Computed values

Cd3Zn4Se7 (space group R3m) by PBEsol => bulk modulus B 58 GPa
K2SnH6 (space group P-3m1) by LDA => bulk modulus B 26 GPa
ZnInGa3 (space group Cm) by HSE06 => bulk modulus B 52 GPa
CoAs2 (space group P21/c) by PET-OMAD-S (machine-learned potential) => bulk modulus B 135 GPa
CaZn5O6 (space group C222) by PBEsol => bulk modulus B 131 GPa
Cd2Sn2BiAs3 (space group C2) by SOGGA => bulk modulus B 47 GPa
Y2ZrP3 (space group I4/mmm) by HSE06 => bulk modulus B 107 GPa
CdZrSeO6 (space group P312) by LDA+U => bulk modulus B 135 GPa
Sc2LaBiO6 (space group Cc) by PBEsol => bulk modulus B 115 GPa
ZrNbAlGa3 (space group R3m) by HSE06 => bulk modulus B 136 GPa
Hf2Zr2VMoNi2 (space group I4mm) by PBEsol => bulk modulus B 146 GPa
Ca2HfTaSb4 (space group P2/m) by HSEsol => bulk modulus B 68 GPa